[HISS+SOC] ZnBaOTe in P3m1 (remark: without LO-TO splitting): ω_max(Γ) = 534 cm-1